At the r²SCAN level, P_S (next to 1 Mo and 2 Re) in Mo₂NbReS₈ in Pmm2, #25 (1 out of 16) (remark: doubtful: it includes the strain energy of another functional's geometry) shows a substitutional energy of 0.29 eV. According to r²SCAN, an iridium-on-vanadium substitution in D022 VAl$_3$ (1 of 9 replaced) has a substitutional energy of -0.15 eV. At the MACE-MPA-0 (machine-learned potential) level, a barium-on-lanthanum substitution in MgLaRhGe$_2$ in I-4m2, tetragonal (1 of 5 replaced) shows a substitutional energy of 1.46 eV. At the BEEF-vdW level, Bi substituting for Ag in chalcopyrite AgAlS2 in I-42d (1 in 8) shows a substitutional energy of 2.07 eV. At the LDA level, Si substituting for N in InGaNAs in Pmc21 (1 in 8) (remark: doubtful: it includes the strain energy of another functional's geometry) shows a substitutional energy of 2.51 eV. According to PBEsol, a phosphorus-on-germanium substitution (site 12 of 12) in SnGe$_{12}$Si$_3$ in Pm, monoclinic (1 of 24 replaced) has a substitutional energy of -0.03 eV. According to r²SCAN, a phosphorus-on-silicon substitution in Sc$_2$SiTe in R-3m, rhombohedral (1 of 7 replaced) has a substitutional energy of -2.22 eV. At the HSE06 level, a phosphorus-on-arsenic substitution in Sc$_3$AsS$_2$ in C2/m, monoclinic (1 of 5 replaced) shows a substitutional energy of -0.48 eV. At the HSE06 level, P substituting for Se in Zn4SeTe3 in P-43m (1 in 4) (remark: doubtful) shows a substitutional energy of 2.14 eV. According to MACE-MPA-0+D3(BJ) (machine-learned potential), a germanium-on-bismuth substitution (site 2 of 2) in Sr$_2$Bi$_2$O$_5$ in P2$_1$/m, monoclinic (1 of 8 replaced) has a substitutional energy of -0.59 eV. According to HSE06, a silicon-on-cadmium substitution in chalcopyrite CdGeP$_2$ in I-42d, tetragonal (1 of 10 replaced) (remark: doubtful: it includes the strain energy of another functional's geometry) has a substitutional energy of 2.44 eV. According to r²SCAN, a nickel-on-platinum substitution (site 1 of 3) in Pt$_5$Al in Cmmm, orthorhombic (1 of 30 replaced) has a substitutional energy of -0.26 eV. At the SevenNet-l3i5 (machine-learned potential) level, a germanium-on-indium substitution in Sc$_3$In$_2$Al in P4/mmm, tetragonal (1 of 8 replaced) shows a substitutional energy of -0.39 eV. At the PBEsol level, a sulfur-on-tellurium substitution (site 3 of 4) in Cd$_2$ZnSeTe$_2$ in P3m1, trigonal (1 of 16 replaced) shows a substitutional energy of -0.56 eV. At the r²SCAN level, a bismuth-on-phosphorus substitution in BeGePAs in I2$_1$2$_1$2$_1$, orthorhombic (1 of 16 replaced) shows a substitutional energy of 1.65 eV. At the r²SCAN+rVV10 level, a sodium-on-potassium substitution in K$_2$HfH$_6$ in P-62m, hexagonal (1 of 12 replaced) (remark: doubtful: it includes the strain energy of another functional's geometry) shows a substitutional energy of 0.29 eV. According to LDA, a boron-on-silicon substitution in TiOsRuSi in F-43m, cubic (1 of 8 replaced) (remark: doubtful: it includes the strain energy of another functional's geometry) has a substitutional energy of 2.83 eV. At the rev-vdW-DF2 level, a cadmium-on-aluminum substitution (12-fold site) in Co$_5$Al$_6$ in C2/m, monoclinic (1 of 18 replaced) (remark: doubtful: it includes the strain energy of another functional's geometry) shows a substitutional energy of 1.99 eV. According to MACE-MPA-0 (machine-learned potential), a tin-on-zirconium substitution in ZrS in I4$_1$md, tetragonal (1 of 18 replaced) has a substitutional energy of 3.13 eV. At the r²SCAN+SOC level, a zirconium-on-titanium substitution in TiNb$_2$ in I4/mmm, tetragonal (1 of 9 replaced) (remark: doubtful: it includes the strain energy of another functional's geometry) shows a substitutional energy of 0.11 eV. According to LDA, an arsenic-on-tellurium substitution in 2H-WTe$_2$ in P6$_3$/mmc, hexagonal (1 of 16 replaced) (remark: doubtful: it includes the strain energy of another functional's geometry) has a substitutional energy of 0.54 eV. According to rVV10, As substituting for Se (next to 1 In) in YInSe3 in R3m (1 in 21) has a substitutional energy of 2.10 eV. According to PBEsol, Cd substituting for Zn (site 1 of 2) in MgTiRh4Zn2 in P4/mmm (1 in 8) has a substitutional energy of 1.05 eV. At the MACE-MPA-0 (machine-learned potential) level, a zirconium-on-niobium substitution in TaNbW$_2$ in F-43m, cubic (1 of 8 replaced) shows a substitutional energy of 0.68 eV. According to PET-OMat-S (machine-learned potential), a zinc-on-silver substitution (site 3 of 4) in Pd$_3$Ag$_7$ in P-1, triclinic (1 of 21 replaced) has a substitutional energy of -0.67 eV. According to r²SCAN-L, an antimony-on-selenium substitution (site 3 of 5) in Hf$_2$Pt$_2$Se$_5$Te$_3$ in Pm, monoclinic (1 of 10 replaced) (remark: doubtful: it includes the strain energy of another functional's geometry) has a substitutional energy of 1.84 eV. According to PBEsol, Ti substituting for V in Mg3V2O8 in Cmce (1 in 4) has a substitutional energy of 0.93 eV. According to PBEsol, a rhodium-on-iron substitution in L12 Ni$_3$Fe (1 of 8 replaced) has a substitutional energy of 0.66 eV. At the SevenNet-l3i5 (machine-learned potential) level, Br substituting for B in WB in C2/c (1 in 14) shows a substitutional energy of 5.59 eV. According to HSE06, a gallium-on-cadmium substitution in Sr$_2$CdO$_3$ in Imm2, orthorhombic (1 of 5 replaced) (remark: doubtful: it includes the strain energy of another functional's geometry) has a substitutional energy of -0.59 eV. According to PBEsol, Be substituting for Cu in L12 AuCu3 in Pm-3m (1 in 24) has a substitutional energy of -0.03 eV. At the HSE06 level, an antimony-on-phosphorus substitution in LaPS in Pnma, orthorhombic (1 of 8 replaced) shows a substitutional energy of 0.51 eV.